Simulation summary

Calculations on SrGe [P212121] (temperature: 300) with r²SCAN yield a κL along c at 300 K (r2SCAN-BTE) of 1.73 W/mK. Calculations on SrIr2As2 [P3221] (temperature: 300) with r2SCAN+rVV10 yield a κL along c at 300 K (r2SCAN-BTE) of 4.13 W/mK. With r²SCAN, we obtain for NaCu15Zn8Sn8S32 [P-4] (temperature: 300) a κL along c at 300 K (r2SCAN-BTE) of 5.60 W/mK.